First-principles data

compound; symmetry; system; method; remark; result
In5Al2N3As4; R3m; P_{As} center (site 4 of 4), x_P = 25%; r2SCAN+D4; -; average DOS within approximately ±0.4 eV of the Fermi level 0.055 states/eV per atom
Ga5AlAs2Sb4; Pmm2; As_{Ga}⁰ center (site 1 of 5), 24-site supercell, all Δμ = 0 relative to the elemental phases; PBEsol; -; formation energy 1.49 eV
AgAl3(001); P4/nmm; 15.8 Å thick; LDA; -; computed band gap E_g 0.00 eV
Ca2LaRuO6; R-3; -; optB88-vdW; -; highest spin moment of any atom 1.902 μ_B
VNiGe(010); P21/m; 8.1 Å thick; HSEsol+SOC; -; work function Φ 4.70 eV
NiAl2O4; I41/amd; Se substituting for Ni, 1 in 4; r2SCAN; -; "average DOS within approximately ±0.4 eV of the Fermi level 0.030 states/eV per atom; spin polarization near E_F -62.09 %; cell spin magnetic moment 6 μ_B; highest spin moment of any atom 1.715 μ_B"
Hg2ZnS3(010); Cmc21; 10.5 Å thick; rMS-RPBEl; -; ionization energy 5.55 eV
titanium disulfide (TiS2); C2/m; 2D sheet, 1-layer slab; HSE06+D3(BJ); doubtful: this k-mesh is coarse for a metal; ionization energy 6.29 eV
Sr2In3Bi2(110); C2/m; 9.5 Å thick; TM; -; work function Φ 3.21 eV
Rh2PtAl; I-4m2; In_{Al} center, 1 out of 8; r2SCAN+rVV10; -; average DOS within approximately ±0.4 eV of the Fermi level 0.961 states/eV per atom
Fr4RbBr5; Immm; -; r2SCAN+SOC; doubtful: it includes the strain energy of another functional's geometry; ΔH_f -2.04 eV per atom
Sr3Cu2Ga7; C2/m; -; r2SCAN+rVV10; -; average DOS within approximately ±0.4 eV of the Fermi level 0.369 states/eV per atom
Mn2FeAl3(101); P4/mmm; 10.8 Å thick; r2SCAN; -; magnetic moment 1.16 μB per atom
gallium(III) sulfide (Ga2S3); -; Co_{Ga} center (6-fold site) in a sheet, 1 out of 16; HSE06; -; "computed largest spacing between adjacent energy levels near the Fermi level 2.783 eV; computed HOMO-LUMO energy gap ΔE_HL 2.783 eV"
TiNb3; Fm-3m; -; r2SCAN; -; "average DOS within approximately ±0.2 eV of the Fermi level 1.710 states/eV per atom; mean magnitude of the group velocity on the Fermi surface 4.197 10⁵ m/s"
Fe5Al8; I-43m; Pt_{Fe} center (12-fold site), 1 out of 10; PET-OMat-S (machine-learned potential); -; energy of substitution -0.93 eV